Computed values

2H-WSe₂ (P63/mmc) with a substitutional Ru_W density of 6.7×10²⁰ cm⁻³ (4.17% of the W sublattice), no SOC, bulk layered, periodic neutral dopants at the undoped r2SCAN+rVV10 lattice constants, mm2 site
functional: r2SCAN on r2SCAN+rVV10 geometries
remark: not checked against measurements; another form is close in energy, and other methods may prefer it
average energy above the valence band maximum of the Ru d level in the conduction band: 1.35 eV
E_bottom(Ru d level in CB) − E_V: 1.09 eV
energy above the valence band edge of the top of the Ru d level in the conduction band: 1.50 eV
electron occupancy of the resonant Ru d level in the CB: 0.0 %
Ru character of the Ru d level in the conduction band: 32 %

amorphous Al2O3 between TaN(001) electrodes, O atom (bonded to 3 Al at 1.74 to 1.90 Å; 3.6 Å into the amorphous Al2O3 from the electrode's outer plane) in a stack
functional: DFT-r2SCAN
remark: one small model of the interface; the stack has a lower, rebuilt form
ground-state QTAIM charge of O: -1.74 e
screening charge (electrons gained) on the core-hole atom in bands within roughly 1 eV of E_F: 0.00

breaking of the germanium–germanium bond in GeH₂(OH)-GeH₃ (a molecular model of germanium) by the OH⁻ anion with the N(CH₃)₄⁺ cation in water, with 3 extra water molecules treated explicitly, 1 mol L⁻¹ preassembled etchant, via an associative pathway
functional: PBE0-D3(BJ)/SMD//B3LYP-D4
remark: this method missed its lab check
ΔG of the product complex vs. separated reactants (25 °C): 15.8 kJ mol⁻¹

WCl₅ on Cl-terminated Si₀.₅Ge₀.₅(100)-(2×1), with one Cl per dimer atom, adsorbed as the whole molecule, 0.82 per square nanometre
functional: ωB97M-V//r2SCAN+rVV10
remark: not checked against measurements; one random arrangement of the alloy
E_slab+ads − E_slab − E_ads,free: -0.46 eV

elemental silicon (Fd-3m), Ar interstitial at the interstitial-type Frank partial dislocation, Burgers vector 1/3⟨111⟩, line along ⟨110⟩, fault plane (111), core structure: 5/7 ring, with every atom fourfold, one defect per 15.4 Å of line
functional: DFT-r2SCAN
remark: not checked against measurements
bulk defect level (+1/0) above E_v: 0.21 eV
bulk defect level (0/-1) above E_v: 0.75 eV

amorphous Zn2SiO4, reaction Zn-O + H2 → Zn-H + H-O of one molecule with one Zn-O bond, at one 3.4 Å bond picked for a low transition state, with the attacked Zn bonded to 3 O, and the leaving O to 1 Si and 1 Zn at angles of 107° and 120° to the bond, at the transition state
functional: r2SCAN+rVV10
remark: a learned potential made the glass; other bonds change too; reducing the cations instead may be far more favourable; the attacked bond doesn't fully break
ν_imag (rest of the glass frozen): 273 cm⁻¹
interatomic distance from the attacked Zn center to the leaving-group O: 3.46 Å
r(Zn_attacked–H_mol) for the molecule's attacking atom: 1.71 Å
interatomic distance between the reacting molecule's attacking H and the migrating H: 0.88 Å
distance between the leaving-group oxygen and the transferring hydrogen: 1.42 Å

ordered Hf₀.₅Zr₀.₅O₂ (Pc), Y–Ti complex (Y_Hf–Ti_Hf), polar orthorhombic phase, Hf and Zr in alternate (001) planes, charge 0, spin 1/2, about C1 symmetry, nucleus: Ti with 7 O at 1.87 to 2.35 Å, part of the defect, 2.14 Å from the atom with the most spin
functional: DFT-HSE06
remark: transition-metal guests' couplings missed their lab check; a lower, rearranged state exists; much of the isotropic part may be the PAW potential's error; the orbital term is left out, and may be large
⁴⁷Ti hyperfine matrix eigenvalue with the smallest absolute value: 2.89 MHz
principal titanium-47 hyperfine parameter of intermediate magnitude: 3.42 MHz
⁴⁷Ti principal hyperfine coupling constant (largest in magnitude): 3.91 MHz
core-polarization contribution to the ⁴⁷Ti isotropic hyperfine coupling: -2.10 MHz

perovskite-type KTaO₃ in which niobium replaces 1 of the tantalum atoms in 8 formula units, stress-free, space group Pm-3m, pseudocubic axes a ≤ b ≤ c
functional: DFT (LDA)
remark: the same calculation in r2SCAN+rVV10 missed its lab check; functionals disagree on whether it's polar; the soft mode is very sensitive to the pseudopotentials
soft-mode frequency (E ∥ a): 41 cm⁻¹
soft-mode frequency ω_s in the b direction: 41 cm⁻¹
polar soft-mode frequency ω_SM along c: 41 cm⁻¹
ratio of the soft-mode dielectric strength to the ionic permittivity along a: 0.59
Δε_soft/ε_ion along b: 0.59
soft-mode fraction of the ionic dielectric tensor component ε_ion,cc: 0.59

α-AlF₃(01-12), six-coordinated site, ligand transfer F* + Sn(acac)2 → acac* + SnF(acac), which hands acac to a top Al atom (originally bonded to 6 F), 1.92 nm² supercell
functional: RPBE//r2SCAN+rVV10
remark: r2SCAN+rVV10 missed its lab check on barriers; a lower path may exist; the product has a lower form; the saddle may be that of another motion
overall activation barrier including product desorption (maximum energy increase from any state to a subsequent one): 1.19 eV

a-GaZnO (Ga:Zn = 2:1), O atom (bonded to 3 Ga and 1 Zn; 3.36 Å from the defect) at interstitial H (charge -1; as H on metal; nearest metals Ga at 1.6 Å, Zn at 1.8 Å, Ga at 3.0 Å, Ga at 3.1 Å and Ga at 3.2 Å)
functional: DFT-r2SCAN
remark: such values missed their lab check; a learned potential made the glass; usually not the lowest form at this charge; includes a lasting rearrangement of the glass
C_Q(¹⁷O): -3.21 MHz
quadrupolar asymmetry parameter η_Q: 0.77

ordered GeSe₀.₇₅S₀.₂₅ (P-1), Ca-on-Ge substitution (Ca_Ge), chemically ordered alloy, 2i position bonded to 1 sulfur and 2 selenium atoms at 2.53 Å on average, referenced to the pure elemental phases
functional: rev-vdW-DF2 with HSE06 band edges
remark: not converged with the cell's size; not checked against measurements
formation energy with the Fermi level at midgap: -3.09 eV
equilibrium charge state for a mid-gap Fermi level: 0.00 e

a-GaZnO (Ga:Zn = 1:2), Zn atom (bonded to 4 O; 3.82 Å from the defect) at interstitial H (charge -1; as a hydroxyl; nearest metals Ga at 2.4 Å, Zn at 2.5 Å, Zn at 2.5 Å, Zn at 2.7 Å and Zn at 2.7 Å)
functional: DFT-r2SCAN
remark: such values missed their lab check; a learned potential made the glass; metals trap two of the electrons, and in HSE06 such forms are almost never as stable as charge +1; includes a lasting rearrangement of the glass
⁶⁷Zn C_Q: -16.3 MHz
quadrupolar asymmetry parameter η_Q: 0.46

bixbyite diindium trioxide (Ia-3), Se-on-O substitution (Se_O), μ_tot(q = +4) = 0 μB, μ_tot(q = +3) = 1 μB
functional: DD-r2SCAN
remark: it has rearranged away from the named sites; one charge is never the lowest (negative U)
configuration-coordinate difference ΔQ between the q = +4 and q = +3 equilibrium geometries: 5.26 amu^½ Å
max. atomic displacement, +4/+3: 0.39 Å

a-InZnO (In:Zn = 2:1), O atom (bonded to 2 In and 1 Zn at 1.93 to 2.12 Å) (the lower in coupling of 2 such), melt-quench model no. 8, without defects
functional: LAK on r2SCAN geometries
remark: such values missed their lab check; a learned potential made the glass
C_Q(¹⁷O): 3.57 MHz

Ge-substituted GaP (F-43m, 1.56% Ge occupancy on the P site, 3.9×10²⁰ cm⁻³), periodically repeated neutral dopants, lattice constants fixed at the undoped r2SCAN values, no SOC
functional: TASK on r2SCAN geometries
remark: not checked against measurements
E_V − E_F: 0.131 eV
E_C − E_F: 2.359 eV

gas-phase formation of GeH₂(CH₂CH₃)₂ and ZnH(C₂H₅) from GeH₃CH₂CH₃ and Zn(C₂H₅)₂ via ligand exchange
functional: ωB97M-V//ωB97X-D3(BJ)
remark: not checked against measurements
Δ_rH(298 K): -15.4 kJ mol⁻¹
reaction Gibbs free energy (T = 100 °C, p = 1 bar): -9.6 kJ mol⁻¹
reaction Gibbs free energy (T = 200 °C, p = 1 bar): -8.5 kJ mol⁻¹
reaction Gibbs free energy (T = 300 °C, p = 1 bar): -7.5 kJ mol⁻¹
reaction Gibbs free energy (T = 400 °C, p = 1 bar): -6.5 kJ mol⁻¹